amorphous Si$_{3}$N$_{4}$ slab with 4.3 F/nm² and 4.3 NH/nm² on its surface, Br atom (no bond to the surface; accepting 2 H bonds from N) of reacted HBr (split into Br (with no bond to the surface) and H (on N)), coverage = 0.86/nm2 by PBEsol ΔSCF on r2SCAN+rVV10 geometries (remark: its lab check passed, but had no case like this; one small patch, and a learned potential made the glass; the surface is metastable, as it has a lower form; other products may be lower) -> BE(Br 3d5/2) relative to E$_{vac}$ of the surface prior to adsorption (single-line experimental calibration) 72.11 eV
hydroxylated anatase TiO$_{2}$ (001) facet with 4.7 singly coordinated OH groups per nm², Br atom (in Br3Ti; bonded to Ti; accepting an H bond from O) of the adsorbed product of the step O-H* + TiBr4 → O-TiBr3* + HBr, coverage = 0.78/nm2 by r2SCAN ΔSCF on r2SCAN+rVV10 geometries (remark: its lab check passed, but had no case like this; the real surface's full reconstruction is left out; the product may have lower forms) -> BE(Br 3d5/2) relative to E$_{vac}$ of the surface prior to adsorption (single-line experimental calibration) 74.59 eV
clean Rh(111), Br atom (bonded to Si, and to Rh of the surface; one of 3 alike) of intact adsorbed SiBr4, coverage = 1.01/nm2 by PBEsol ΔSCF on r2SCAN+rVV10 geometries (remark: its lab check passed, but had no case like this; at best metastable, as a reacted form is lower) -> Br 3d5/2 binding energy (referenced to the Fermi level, calibrated to one measured line) 70.16 eV